DFT results

PBEsol on r2SCAN geometries gives the model's 17 Ta atoms bonded to five O in the amorphous Ta2O5 in a stack of a-Ta2O5 between two TiN(001) contacts (5.2 extra O/nm²) (remark: atoms' shifts narrowly missed their lab check; one small model of the interface; the shift's zero is unsure by a few tenths of an eV) an average initial-state Ta 4f chemical shift referenced to the mean peak position in amorphous Ta2O5 between 3 and 5.5 Å from the metal of -0.12 eV, a lowest tantalum 4f core-level binding-energy shift (initial state) from the average over the amorphous Ta2O5 region 3 to 5.5 Å from the metal of -0.54 eV and a max. initial-state Ta 4f BE shift vs. the mean BE in a-Ta2O5, 3–5.5 Å from the metal of 0.21 eV. DFT (r2SCAN) predicts that N-segregated Rh(111)/Ti(0001) coincidence interface (A = 1.00 nm² per solute, coincidence lattice of 16:13 surface meshes, azimuthal rotation 13.9°, Ti strained by 1.6% and 1.6%) (remark: not checked against measurements; an idealized interface, with no sites tried inside the Ti; a lower, rearranged form isn't counted; the conductor would break within itself first) has a free-surface segregation energy (interstitial, bulk Rh reference, solute on the Rh fracture face, negative = binding) of -2.23 eV. DFT (PBEsol) predicts that a single Mo adatom on Al(111) (remark: the same calculation in r2SCAN+rVV10 missed its lab check on barriers; functionals disagree on its spin) has a ΔE_hop, easy direction of 0.196 eV and an adatom–surface atom exchange barrier, Eex of 0.108 eV. RPBE//rev-vdW-DF2 predicts that the reaction Ta(CH2)* → Ta* + CH2* on Si-terminated TaSi2(10-12) (remark: the barrier may be too low, as DFT didn't follow the whole path) has an activation energy from the adsorbed reactant of 1.34 eV.